a-HfO$_{2}$ with a surface OH coverage of 6.7 per nm², bis(cyclopentadienyl)dimethylhafnium adsorbed on a full inhibitor layer of aniline (bound by aniline + OH* → C6H6N* + H2O; 4.2 per nm²), simulation cell cross-section 1.19 nm² by transition-state theory on optB88-vdW//r2SCAN+rVV10 (remark: not checked against measurements; one patch of a glass that a learned potential made; with estimated vibrations) -> Arrhenius desorption activation energy of the intact molecule at 250 °C 0.74 eV, log10 of the first-order rate constant for molecular desorption in s⁻¹ at 150 °C 9.0, log10 of the first-order rate constant for molecular desorption in s⁻¹ at 250 °C 10.7, log10 of the first-order rate constant for molecular desorption in s⁻¹ at 350 °C 11.8
amorphous 5:1:6 indium-gallium-zinc oxide, O atom (bonded to 2 In and 2 Zn; 3.61 Å from the defect) at interstitial H (charge +1; as a hydroxyl; nearest metals Zn at 2.2 Å, Zn at 2.5 Å, In at 2.6 Å, In at 2.7 Å and Ga at 2.9 Å) by r²SCAN (remark: such values missed their lab check; a learned potential made the glass) -> ¹⁷O NMR quadrupolar coupling parameter C_Q 2.14 MHz, η (EFG) 0.79
α-cristobalite SiO2(101) with 4.9 single silanols per nm², reaction B-O-H* + Hf(NMe2)4 → B-O-Hf(NMe2)3* + HNMe2 (next cycle's ligand exchange; following O-H* + BCl3 → O-BCl2* + HCl and then O-BCl2* + H2O → O-BCl(OH)* + HCl and then O-BCl(OH)* + H2O → O-B(OH)2* + HCl; the grafted B is bonded to one O of the surface), 1.63 nm² cell by RPBE//r2SCAN+rVV10 (remark: r2SCAN+rVV10 missed its lab check on barriers; a lower path may exist) -> surface reaction barrier from the adsorbed reactant, E$_{act}$ 0.64 eV, E$_{TS}$ − E(separated reactants) 0.43 eV, energy barrier of the reverse surface reaction, from adsorbed products 1.27 eV, effective energy barrier including the desorption step (largest climb from any state to any later state) 1.38 eV
Ag adatom on free-standing single-layer 1H-MoS$_{2}$ with a 21.8° tilt boundary of 5- and 7-fold rings containing S-S bonds by r2SCAN+rVV10 (remark: this method missed its lab check; the path didn't fully converge) -> E$_{TS}$ (through-sheet penetration, free atom = 0) -0.54 eV, E$_{f}$ of the penetration transition state (μ_Ag = bulk Ag) 2.63 eV, energy of the penetration transition state referenced to the adatom on the pristine sheet 0.33 eV
coherent epitaxial Pt film on Al(100) by GGA-PBEsol (remark: the same calculation in r2SCAN+rVV10 missed its lab check on wetting) -> formation energy per atom of monolayer 1 relative to the unstrained bulk metal (negative = wetting) -1.10 eV, energy per atom to add ML 2, referenced to strain-free bulk metal 0.53 eV, energy per atom to add ML 3, referenced to strain-free bulk metal 0.08 eV, Δγ for the first monolayer, bulk-metal reference -2.18 J/m2, energy cost per atom of placing the first monolayer in the second layer, with the substrate's top layer above it -0.47 eV
the reaction Ti(CH3)Cl* → Ti(CH3)* + Cl* on Si-terminated C49-TiSi2(021) (axes a < c < b) by RPBE//rev-vdW-DF2 (remark: this method puts whole depositions too far uphill) -> reaction energy with each species adsorbed separately 0.34 eV
Si(100)-2×1:H, with a single H on every dimer atom, reaction Si-H* + Ru(tmm)(CO)3 → Si-Ru(CO)3(tmm·H)* (Ru(tmm)(CO)3 = tricarbonyl(trimethylenemethane)ruthenium), simulation cell cross-section 1.18 nm² by rev-vdW-DF2//r2SCAN+rVV10 (remark: r2SCAN+rVV10 missed its lab check on barriers; from a constrained structure, not a true saddle) -> E$_{TS}$ − E$_{IS}$, with the adsorbed state as initial state (IS) 1.53 eV, energy of the transition state with respect to the separated reactants 1.18 eV
reaction Mo((CH3)3CN)N* → Mo((CH3)3CN)* + N* on Mo/N-terminated β-Mo2N(001) by RPBE//rev-vdW-DF2 (remark: the program warned about an electronic state) -> transition-state energy relative to the adsorbed reactant 1.16 eV
amorphous 1:3:2 indium-gallium-zinc oxide, O atom (bonded to 2 In and 1 Ga; 3.19 Å from the defect) at an O vacancy (charge 0; the missing O was bonded to 1 In, 1 Ga and 1 Zn; nearest metals Zn at 1.5 Å, Ga at 1.6 Å, In at 2.5 Å, Ga at 3.1 Å and Ga at 3.1 Å) by r²SCAN (remark: such values missed their lab check; a learned potential made the glass) -> ¹⁷O NMR quadrupolar coupling parameter C_Q 5.01 MHz, η (EFG) 0.58
wurtzite-type Al$_{0.67}$Sc$_{0.33}$N with boron substituted on 8.33% of the cation sites, (0001) film, 0% biaxial strain, one Al$_{28}$Sc$_{16}$B$_{4}$N$_{48}$ SQS by r²SCAN (remark: not checked against measurements) -> v$_{L}$ along c at constant D 8.19 km s⁻¹
Y-doped polar orthorhombic ZrO$_{2}$ (Pca2₁) with Y on 6.25% of cation sites and charge-compensating vacancies on 1.56% of O sites, (001) layer strained biaxially by -1%, random alloy modelled by a single Zr$_{30}$Y$_{2}$O$_{63}$ SQS, no domain walls, long axis as 1 and polarization direction as 3, fluorite taken as the nonpolar reference by GGA-PBEsol (remark: not checked against measurements) -> elastic stiffness coefficient c44 (Voigt notation) 77 GPa, elastic stiffness coefficient c55 (Voigt notation) 77 GPa, elastic stiffness coefficient c66 (Voigt notation) 114 GPa
the gas-phase reaction Co(iPr-amd)2 → Co(iPr-amd)(CH3) + CH3CH(CH3)NC(CH3)NCHCH3, iPr-amd: N,N'-diisopropylacetamidinate by r2SCAN+rVV10//PBE0-D3(BJ) (remark: the same calculation in ωB97M-V missed its lab check on main-group barriers; the saddle lies below the separated products) -> ΔH‡ at 298 K for one step 187.7 kJ mol⁻¹
gaseous ZnPh, name: phenylzinc by B2GP-PLYP-D3(BJ)//ωB97X-D3(BJ) (remark: not checked against measurements) -> vertical IE 7.18 eV, adiabatic ionization energy 7.06 eV, vertical EA 0.99 eV, adiabatic electron affinity (EA_a) 1.13 eV, negative-ion vertical detachment energy 1.28 eV
bare tungsten(110), reaction [C2H5S]* + MoCl5 → Cl* + [C2H5S]MoCl4 at a full inhibitor layer of ethanethiol (bound by EtSH → C2H5S* + ½ H2; 6.1 per nm²), A = 1.48 nm², P = 10 Pa by transition-state theory on optB88-vdW//r2SCAN+rVV10 (remark: not checked against measurements; each molecule is taken to wait as the bound ion; the adsorbed precursor is ionized, so this holds only at about one per cell; with estimated vibrations) -> log10 of the net rate per site in s⁻¹ at 250 °C, ignoring competing reactions -10.9, log10 of the net rate per site in s⁻¹ at 400 °C, ignoring competing reactions -8.0, log10 of the net rate per site in s⁻¹ at 550 °C, ignoring competing reactions -6.8
hydroxylated (001) face of anatase-phase TiO$_{2}$ bearing 4.7 terminal OH groups per square nanometer, S atom (bonded to H and C, and to Ti of the surface) of intact adsorbed EtSH, coverage = 0.78/nm2 by PBEsol ΔSCF on r2SCAN+rVV10 geometries (remark: its lab check passed, but had no case like this; the real surface's full reconstruction is left out) -> sulfur 2p3/2 ionisation energy referred to the adsorbate-free surface's vacuum level after calibration against a single measured line 168.93 eV
the aqueous equilibrium [B(OH)3] + C2H5NO2 ⇌ [B(C2H4NO2)(OH)2] + H2O, ligand, in any protonation state: glycinate by PBE0-D3(BJ)/SMD//B3LYP-D4 with 12 explicit outer waters (remark: not checked against measurements, and ωB97M-V/SMD's mean absolute error on binding constants is 1.8 log units) -> log K$_{eq}$ at 25 °C -3.4